Computed values

GeSb₂O₆ [#149]
functional: r2SCAN+D4
share of Sb s in the valence edge: 30 %

TaSbO₄ [#15]
functional: r2SCAN+D4
share of Sb s in the valence edge: 22 %